## Ag2SnTe3(010) (space group Fdd2), 20.3-Å-thick slab
r2SCAN results
CBM depth below vacuum: 4.75 eV

## Cd2AlBiO6 (space group R3), neutral V_{Cd} center (site 1 of 2), simulation box of 40 atoms
PBEsol+D3(BJ) results
net spin magnetisation per cell: 1.999 μ_B
maximum spin magnetic moment on a single atom: 0.144 μ_B

## LaYAg2 (space group Fm-3m), Li_{Ag} center, sublattice concentration 1/16
PBEsol results
DOS within ~0.4 eV of EF: 1.001 states/eV per atom

## Ca3WN3(0001) (space group P6_3/m), 7.5-Å-thick slab
LDA results
computed energy band gap: 0.00 eV

## Zr2Ir (space group I4/mcm), neutral V_{Ir} center, simulation box of 24 atoms
r2SCAN results
DOS within ~0.4 eV of EF: 1.086 states/eV per atom

## NiCu2Al (space group I-4m2), neutral V_{Cu} center (site 1 of 2), 32-atom supercell, elemental reference states
vdW-DF results
remark: doubtful: it includes the strain energy of another functional's geometry
E_f: 0.52 eV

## In3SeF7, Br_{F} center (site 1 of 3) in a sheet, sublattice concentration 1/21
HSE06 results
substitution energy E_sub: 1.69 eV

## Ga7AlN5As3 (space group P1), C_{N} center (site 3 of 5), sublattice concentration 1/10
r2SCAN results
DOS within ~0.4 eV of EF: 0.067 states/eV per atom